When the gas-phase protolysis MoOCl4 + (CH3)2NNH2 → MoO(CH3N(CH3)NH)Cl3 + HCl is calculated with PW6B95-D3(BJ)//ωB97X-D3(BJ) (remark: the same calculation in ωB97M-V missed its lab check on transition metals' reaction enthalpies), the reaction enthalpy at 298 K is -66.7 kJ/mol.
We ran r2SCAN on an In atom (with a share of the trapped electrons; neighbours O at 2.03, 2.12 and 2.18 Å; nearest metal Ga at 2.83 Å; 3.03 Å from the defect) at interstitial H (charge -1; as a hydroxyl; nearest metals Ga at 2.6 Å, In at 2.9 Å, In at 3.0 Å, Ga at 3.8 Å and Zn at 3.8 Å) in a-InGaZnO4 (low density, 4.75 g/cc) (remark: not checked against measurements; a learned potential made the glass; metals trap two of the electrons, and in HSE06 such forms are almost never as stable as charge +1; without the cell's charged background, about 0.2 eV higher per unit of positive charge; with the core hole its sign may differ) and found that its initial-state In 1s binding-energy shift (relative to its element's mean in the defect-free film) is -0.03 eV and its initial-state In 1s binding-energy shift (relative to the same atom without the defect) is -0.26 eV.